Calculated properties

* cubic TlI(110) slab (Fm-3m, cubic), 7.6 Å film: GGA-PBE surface energy per unit area 0.15 J m⁻²
* orthorhombic HfVO4(010) slab (Cmmm, orthorhombic), 9.9 Å film: GGA-PBEsol surface energy per unit area 0.76 J m⁻²